## NaH2N (space group C2)
CAM-B3LYP results
theoretical smallest direct gap: 6.390 eV

## Fr6H2BrCl3 (space group Cm)
hybrid DFT (HSE06) results
theoretical smallest direct gap: 3.602 eV

## Cd3PbSe4 (space group No. 160)
DD-r2SCANH results
theoretical smallest direct gap: 2.210 eV

## PtSeSO8 (space group No. 8), (010)-plane biaxial strain: +1.6%, cell clamped out of plane
HSE06+D3(BJ) results
theoretical smallest direct gap: 3.654 eV